Task: estimate the EAM (force field) result for Fe₂PdAl₃ (space group P3̄m1).
Answer: maximum zone-centre vibrational frequency of the computational cell 279.4 1/cm and formation energy referenced to the Pm3̄m phases of FeAl and PdAl -1.176 meV atom⁻¹

Q: What does hybrid DFT (HSE06) give for ordered MgAs₀.₅P₃.₅ (space group P1)?
A: The maximum zone-centre vibrational frequency of the computational cell is 495.4 1/cm and the formation energy referenced to the P21/c phases of MgP₄ and MgAs₄ is 11.29 meV atom⁻¹.

Task: estimate the DFT (LDA) result for ordered BiSeI₀.₅Br₀.₅ (space group Pm).
Answer: maximum zone-centre vibrational frequency of the computational cell 180.6 1/cm and formation energy referenced to the P21/m phases of BiSeI and BiSeBr 0.097 meV atom⁻¹

Task: estimate the DFT (r2SCAN) result for GaInB3As5 (space group Cm).
Answer: maximum zone-centre vibrational frequency of the computational cell 640.0 1/cm and formation energy referenced to the Cm phases of GaB₄As₅ and GaIn₄As₅ 124.0 meV atom⁻¹

Q: What does DFT-PBEsol give for ZnSiAs2 (space group Pna21)?
A: The maximum zone-centre vibrational frequency of the computational cell is 401.5 1/cm.

Q: What does DFT (r2SCAN) give for ordered Zn₀.₂Cd₀.₂Hg₀.₆S₀.₂Te₀.₈ (space group Cm)?
A: The maximum zone-centre vibrational frequency of the computational cell is 258.6 1/cm and the formation energy referenced to the Cm phases of Cd₂Hg₃STe₄ and Zn₂Hg₃STe₄ is 2.452 meV atom⁻¹.

Task: estimate the MACE-MPA-0 (machine-learned potential) result for C16 Zr₂Fe.
Answer: maximum zone-centre vibrational frequency of the computational cell 233.9 1/cm

Q: What does MACE-MPA-0 (machine-learned potential) give for Zn3SSeTe (space group Imm2)?
A: The maximum zone-centre vibrational frequency of the computational cell is 260.3 1/cm.